Calculated properties

When Al2Ca3P4 (C2/c) is calculated with HSE06 + spin-orbit coupling, the intrinsic carrier concentration at 900 K is 3.6e+14 per cm³. We ran r²SCAN + spin-orbit coupling on mobile holes (h⁺) in Pt2RbS3 (R-3m) (remark: The undoped crystal's own electrons and holes change the coefficient by 10 μV/K or more up to 10¹⁸ per cm³ at 900 K, and the second set's often at heavier doping and lower temperature too. Those values hang on the gap, and on giving electrons and holes the same relaxation time. r2SCAN usually makes a gap too narrow. HSE06 gives these bands a gap of 2.07 eV) and found that its thermopower at 600 K for a doping level of 1e+18 cm⁻³ is 760 μV/K, its thermopower at 600 K for a doping level of 1e+19 cm⁻³ is 562 μV/K, its thermopower at 600 K for a doping level of 1e+20 cm⁻³ is 364 μV/K and its thermopower at 600 K for a doping level of 1e+21 cm⁻³ is 168 μV/K.